We ran r2SCAN meta-GGA on P_i in Au (Fm-3m) (remark: not checked against measurements; may not be converged with the cell's size) and found that its formation energy relative to that of P's most stable site is 0.72 eV.
When P_i in TaSi2 (P6_222) is calculated with r2SCAN meta-GGA (remark: not checked against measurements), the formation energy relative to that of P's most stable site (extreme Ta-rich limit, where a native defect costs no energy) is 5.10 eV, the formation energy relative to that of P's most stable site (extreme Si-rich limit, where a native defect costs no energy) is 3.03 eV and the formation energy relative to that of P's most stable site (chemical potentials midway between their two extremes) is 4.07 eV.
We ran DFT (PBEsol) on P_Cu in CuAl2 (I4/mcm) (remark: not checked against measurements) and found that its formation energy relative to that of P's most stable site (extreme Cu-rich limit, where a native defect costs no energy) is 0.96 eV, its formation energy relative to that of P's most stable site (extreme Al-rich limit, where a native defect costs no energy) is 0.00 eV and its formation energy relative to that of P's most stable site (chemical potentials midway between their two extremes) is 0.29 eV.
We ran RPBE on off-center P on V's site in VSi2 (P6222) (remark: not checked against measurements) and found that its formation energy relative to that of P's most stable site (extreme V-rich limit, where a native defect costs no energy) is 5.28 eV, its formation energy relative to that of P's most stable site (extreme Si-rich limit, where a native defect costs no energy) is 0.42 eV and its formation energy relative to that of P's most stable site (chemical potentials midway between their two extremes) is 2.85 eV.
We ran RPBE on P on Si's site in WSi2 (I4/mmm) (remark: not checked against measurements) and found that its formation energy relative to that of P's most stable site (extreme W-rich limit, where a native defect costs no energy) is 0.00 eV, its formation energy relative to that of P's most stable site (extreme Si-rich limit, where a native defect costs no energy) is 0.00 eV and its formation energy relative to that of P's most stable site (chemical potentials midway between their two extremes) is 0.00 eV.
When P_Si in MoSi2 (I4/mmm) is calculated with DFT (PBEsol) (remark: not checked against measurements), the formation energy relative to that of P's most stable site (extreme Mo-rich limit, where a native defect costs no energy) is 0.00 eV, the formation energy relative to that of P's most stable site (extreme Si-rich limit, where a native defect costs no energy) is 0.00 eV and the formation energy relative to that of P's most stable site (chemical potentials midway between their two extremes) is 0.00 eV.